According to PBE+SOC, TiN has an electronic DOS in a window of about ±0.2 eV centered on the Fermi energy of 0.421 states/eV per atom and an average electron speed at the Fermi level of 7.053 10⁵ m/s.
At the PET-MAD-S 1.6 (machine-learned potential) level, Sn2HfSiO8 [R3m] shows a volume per atom of 25 Å³/atom.
According to PBE, CSi2O6 [C222] has a D_calc of 2.562 g/cm³, an average nearest-neighbor distance of 1.489 Å, an a-axis length of 4.927 Å, a cell parameter along the b axis of 8.174 Å, a lattice constant c of 5.284 Å and an average distance from the C site to its 4 nearest neighbors of 1.385 Å.
According to PBEsol, KLaZrNbO6 [F-43m] (at 5 GPa) has an a-axis length of 8.055 Å, a D_calc of 5.822 g/cm³, an average nearest-neighbor distance of 2.158 Å, a distance from lanthanum to the closest atom in its first coordination shell of 2.848 Å, a longest center-to-vertex distance in the La coordination polyhedron of 2.848 Å and a ΔV/V0 of -2.547 %.